Calculated properties

At the r²SCAN level, arsenic on a tungsten site at a coherent twin boundary (CTB) on (112) in cubic W (tungsten) in Im$\bar{3}$m, No. 229 (remark: not checked against measurements) shows an E$_{seg}$ at the site nearest the fault plane, negative for binding of -0.188 eV and a segregation energy at the lowest-energy site near the fault (negative = bound) of -0.624 eV.
According to PBE0-D3(BJ)//ωB97X-D3(BJ), the gas-phase dissociative ionization e⁻ + TaCpCl4 → TaCl4⁺ + Cp + 2 e⁻ (remark: not checked against measurements) has a thermochemical onset at 0 K of 10.03 eV.